First-principles data

crystal; case; theory; remark; result
CH₂C(O)CHC(CH₂)O/Mo(321) adsorption system; -; rev-vdW-DF2; this method missed its lab check; formation energy relative to CH₄(g), H₂O(g) and H₂(g) 2.42 eV
H2S adsorbed on hydroxylated monoclinic HfO2(-111), with 2.3 terminal OH and 2.3 bridging OH per nm²; coverage 0.76 per nm², intact; r2SCAN+rVV10; -; "d_min(S_ads-Hf_surf) 2.82 Å; shortest H···O hydrogen-bond distance (adsorbate S-H donor) 1.68 Å; largest change in S-H bond length on adsorption 0.064 Å"
reaction cyclo[CCCHCHCHCH]* → CCHCHCHCHC* on Ru/Si-terminated CsCl-type RuSi(110); -; harmonic transition-state theory on optB88-vdW//rev-vdW-DF2; the same calculation in rev-vdW-DF2 missed its lab check on barriers; "log10(kf/s⁻¹) at 200 °C 0.6; log10(kf/s⁻¹) at 300 °C 2.7; log10(kf/s⁻¹) at 400 °C 4.2; common logarithm of the rate constant of the back reaction in s⁻¹ at 300 °C 8.7"
MoO₂Cl₂ on H-terminated Si(110), all top-layer Si dangling bonds capped by H; molecular adsorbate, areal density 0.80 nm⁻²; r2SCAN+rVV10; "not checked against measurements; at best metastable, as a reacted form is lower in r2SCAN+rVV10"; Ead (negative values indicate attraction to the surface) -0.35 eV